tetragonal ScHfAuZn [P4mm, no. 99] was studied in hybrid DFT (HSE06) (remark: doubtful), where its D(E) averaged from about 0.2 eV below to about 0.2 eV above E$_F$ equals 0.574 states/eV per atom and its average band velocity magnitude at E$_F$ equals 3.691 10⁵ m/s.
tetragonal PdIn$_2$ [I4/mcm, no. 140] (+1.6% (100) biaxial strain, out-of-plane dimension fixed) was studied in DFT (LDA) (remark: doubtful), where its D(E) averaged from about 0.2 eV below to about 0.2 eV above E$_F$ equals 0.389 states/eV per atom.
Within MS1, orthorhombic RuCu$_2$ [Immm, no. 71] (in the AgCu$_2$ lattice) is found to have a D(E) averaged from about 0.2 eV below to about 0.2 eV above E$_F$ of 1.105 states/eV per atom and an average band velocity magnitude at E$_F$ of 2.869 10⁵ m/s.
cubic HfPtNiIn [F$\bar{4}$3m, no. 216] was studied in hybrid DFT (HSE06), where its D(E) averaged from about 0.2 eV below to about 0.2 eV above E$_F$ equals 0.471 states/eV per atom and its average band velocity magnitude at E$_F$ equals 5.501 10⁵ m/s.
Within hybrid DFT (HSE06), cubic K$_2$TiRuC$_6$ [Fm$\bar{3}$m, no. 225] is found to have a D(E) averaged from about 0.2 eV below to about 0.2 eV above E$_F$ of 0.393 states/eV per atom.
Mg5Au3 [Cmmm] was studied in r2SCAN+SOC, where its D(E) averaged from about 0.2 eV below to about 0.2 eV above E$_F$ equals 0.274 states/eV per atom.
CaZnSn [P63mc] (at 0.5 GPa) was studied in SG4, where its D(E) averaged from about 0.2 eV below to about 0.2 eV above E$_F$ equals 0.129 states/eV per atom.
Within DFT (PBEsol), fcc Au is found to have a D(E) averaged from about 0.2 eV below to about 0.2 eV above E$_F$ of 0.284 states/eV per atom, an average band velocity magnitude at E$_F$ of 13.37 10⁵ m/s, an isotropically averaged Drude plasma energy of 8.920 eV and a ρ$_{0λ}$ averaged over transport directions of 8.376 10⁻¹⁶ Ω m². In the lab, it shows a plasma energy of 9 eV.
orthorhombic NbIrAgPt [Pmmm, no. 47] (in the NbIrRhPt lattice) was studied in PBEsol+SOC, where its D(E) averaged from about 0.2 eV below to about 0.2 eV above E$_F$ equals 1.077 states/eV per atom and its average band velocity magnitude at E$_F$ equals 2.752 10⁵ m/s.
Within DFT (PBEsol), tetragonal CaSn$_2$Sb [P4/mmm, no. 123] (-4.5% (001) biaxial strain) is found to have a D(E) averaged from about 0.2 eV below to about 0.2 eV above E$_F$ of 0.484 states/eV per atom and a mean in-plane stress σ$_∥$ (positive = tensile) of -3.668 GPa.
Within DFT (PBEsol), rhombohedral Sc$_2$SeS [R3m, no. 160] is found to have a D(E) averaged from about 0.2 eV below to about 0.2 eV above E$_F$ of 0.207 states/eV per atom, an average band velocity magnitude at E$_F$ of 2.851 10⁵ m/s, a Hill-averaged shear modulus G$_H$ of 63.22 GPa, a Hill Young's modulus E$_H$ of 156.8 GPa, an elastic tensor component C$_{11}$ of 170.2 GPa and an elastic tensor component C$_{12}$ of 53.76 GPa.
L12 MnZn$_3$ [Pm$\bar{3}$m, no. 221] was studied in DFT (PBEsol) (remark: not the ground state), where its D(E) averaged from about 0.2 eV below to about 0.2 eV above E$_F$ equals 0.556 states/eV per atom, its average band velocity magnitude at E$_F$ equals 4.674 10⁵ m/s, its spin polarization P close to the Fermi level equals -15.24 % and its highest spin magnetic moment among all atomic sites equals 2.608 μB. In the lab, MnZn3 (α) shows an ordered moment of 2.5 μB (for Mn, neutron diffraction).
hexagonal NbAu$_2$ [P6/mmm, no. 191] (at a pressure of 12 GPa) was studied in MS-PBEl, where its D(E) averaged from about 0.2 eV below to about 0.2 eV above E$_F$ equals 0.283 states/eV per atom and its average band velocity magnitude at E$_F$ equals 7.078 10⁵ m/s.
Within hybrid DFT (HSE06), trigonal Sn$_3$Pb$_3$Si$_2$ [P3m1, no. 156] is found to have a D(E) averaged from about 0.2 eV below to about 0.2 eV above E$_F$ of 0.159 states/eV per atom.
Within revTPSS, cubic Ra$_2$ZnSO$_6$ [Fm$\bar{3}$m, no. 225] is found to have a D(E) averaged from about 0.2 eV below to about 0.2 eV above E$_F$ of 0.400 states/eV per atom.
hexagonal Ca$_2$PdAgP$_2$ [P$\bar{6}$m2, no. 187] (in the Ca$_2$PdCuP$_2$ lattice) was studied in hybrid DFT (HSE06), where its D(E) averaged from about 0.2 eV below to about 0.2 eV above E$_F$ equals 0.137 states/eV per atom.